DFT results

With RPBE, we obtain for Na₂TaNbO₆ (space group #123) a softest optical mode frequency at q = 0 (negative if unstable) of -188.3 cm^-1.